With DFT-PBEsol, we obtain for neutral Zn<sub>i</sub> in ScNiZn<sub>3</sub> in No. 221 (30-atom host supercell) a density of states within about 0.4 eV of the Fermi level of 0.452 states/eV per atom. With DFT-PBEsol, we obtain for In<sub>Sn</sub> (12-fold site) in Y<sub>2</sub>Sn<sub>3</sub>Sb in No. 141 (1 out of 12) a substitution energy of 0.5 eV. Calculations on the KEuPdO<sub>3</sub>(100) surface in No. 12 (slab thickness = 12.6 Å) with DFT-HSE06 yield a theoretical band gap of 1.8 eV. With DFT-HSE06, we obtain for the (11-20) surface of Ti4SiC2S in P-6m2 (7.7 Å film) a theoretical band gap of 0.0 eV. Calculations on Ge substituting for Si in Mg2Si in Pnma (1 in 16) with DFT-r2SCAN yield a substitution energy of -0.4 eV. With DFT-PBEsol, we obtain for Rh3Co4 in Imm2 a magnetic moment of 1.0 μB/atom. Calculations on neutral V<sub>Na</sub> in NaMg<sub>2</sub>AlS<sub>4</sub> in No. 121 (pure-element reservoirs, 64-atom supercell) with DFT-r2SCAN yield a formation energy of 4.0 eV. Calculations on Co<sub>Sn</sub> in stannite Cu<sub>2</sub>CdSnS<sub>4</sub> (1 out of 4) with DFT-r2SCAN yield a substitution energy of 0.7 eV. Calculations on a neutral H interstitial in TaVRh6 in P4/mmm (32-atom cell, from the pure elements) with DFT-r2SCAN yield a formation energy of 0.2 eV. Calculations on neutral V<sub>Ni</sub> (site 1 of 3) in TiNi<sub>7</sub> in No. 187 (24-atom host supercell) with DFT-PBEsol yield a mean outward shift of the defect site's first shell of neighbours of -0.018 Å and a largest shift of a host atom of 0.027 Å. With DFT-r2SCAN, we obtain for the HfO<sub>2</sub>(100) surface in No. 12 (slab thickness = 5.2 Å) a surface energy of 1.2 J/m2. With DFT-HSE06, we obtain for the (100) surface of Sc5Sb4S in I4/mmm (4.0 Å film) (remark: doubtful: it includes the strain energy of another functional's geometry) a surface energy of 0.9 J/m2. Calculations on the (100) surface of Ta8Zn in I4/mmm (9.6 Å film) with DFT-r2SCAN yield a work function of 3.9 eV. Calculations on Mn<sub>Ni</sub> in CsCl-type NiAl (1 out of 16) with MACE-MPA-0 (machine-learned potential) yield a substitution energy of 1.0 eV. With r2SCAN-L, we obtain for Au<sub>2</sub>AgSn<sub>4</sub> in No. 166 a theoretical band gap of 0.0 eV. Calculations on NiGaSi<sub>2</sub>O<sub>6</sub> in No. 146 with BLYP (remark: doubtful: it includes the strain energy of another functional's geometry) yield a formation energy of -1.8 eV/atom. With DFT-r2SCAN, we obtain for a neutral Mg-on-Sn antisite in MgLa9Sn2 in P4/mmm (24-atom cell) a mean outward shift of the defect site's first shell of neighbours of 0.039 Å and a largest shift of a host atom of 0.063 Å. Calculations on the HgGaSbTe(11-20) surface in No. 160 (slab thickness = 4.4 Å) with r2SCAN+D3(BJ) yield a surface energy of 0.4 J/m2. Calculations on a (10-10) film of AgTl2VCl6 (about 12 Å thick (on the ordered crystal's own axes), with Br for the outermost Cl) with DFT-r2SCAN yield an ionization potential of 5.8 eV. With r2SCAN+SOC, we obtain for neutral V<sub>Ir</sub> (5-fold site) in LaIr<sub>2</sub>GeP in No. 129 (pure-element reservoirs, 30-atom supercell) (remark: doubtful: it includes the strain energy of another functional's geometry) a formation energy of 1.3 eV. Calculations on neutral Mo<sub>Ti</sub> (next to 4 Mo, 1 Ni and 9 Ti) in Ti<sub>4</sub>MoNi in No. 123 (pure-element reservoirs, 24-atom supercell) with MACE-MPA-0 (machine-learned potential) yield a formation energy of -0.2 eV. With PBEsol+DMFT, we obtain for Cr<sub>Lu</sub> in M'-LuTaO<sub>4</sub> in No. 13 (1 out of 4) a largest lasting moment of a d shell in the paramagnet of 2.946 μB and a largest instantaneous moment of a d shell of 3.079 μB. Calculations on Co<sub>3</sub>Ni<sub>8</sub> in No. 12 with DFT-r2SCAN yield a magnetic moment of 1.0 μB/atom. With r2SCAN+SOC, we obtain for the PbNbF<sub>6</sub>(110) surface in No. 225 (slab thickness = 9.4 Å) (remark: doubtful: this method may have relaxed the cell to another structure than the given one) a density of states within about 0.2 eV of the Fermi level of 0.554 states/eV per atom.